DFT results

## rhombohedral Al₆C₃N₂ (space group #166), Re-for-Al substitution (Re_Al) (next to 1 N), 1 of 24 replaced
HSEsol results
calculated occupied-unoccupied gap: 0.000 eV

## CaCu2Si (space group R-3m), (10-10) surface, 5.9 Å film
SCAN+rVV10 results
calculated electronic band gap: 0.00 eV

## hexagonal CSiV₂ (space group #194), neutral C-on-Si antisite (C_Si), simulation box of 32 atoms
DFT-HSE06 results
DOS within ~0.4 eV of EF: 0.345 states/eV per atom

## ZrVMoGa4 (space group I-4m2)
LAK results
remark: doubtful: it includes the strain energy of another functional's geometry
mixing enthalpy with respect to I4/mmm ZrV₂Ga₄ and I4/mmm ZrMo₂Ga₄: -13.35 meV per atom